tetragonal SiO2 (space group P4_12_12), low cristobalite, [110] uniaxial tensile loading, transverse and shear stresses relaxed / r2SCAN meta-GGA (remark: the structure may change to another form before the highest stress; past the first instability in r2SCAN) / interatomic distance of the most elongated Si-O neighbor pair at 15% strain in tension: 1.616 Å / interatomic distance of the most elongated Si-O neighbor pair at 15.3% strain in tension: 1.617 Å / interatomic distance of the most elongated Si-O neighbor pair at 15.6% strain in tension: 1.617 Å / interatomic distance of the most elongated Si-O neighbor pair at 16.2% strain in tension: 1.618 Å / interatomic distance of the most elongated Si-O neighbor pair at 17.5% strain in tension: 1.620 Å / interatomic distance of the most elongated Si-O neighbor pair at 20% strain in tension: 1.627 Å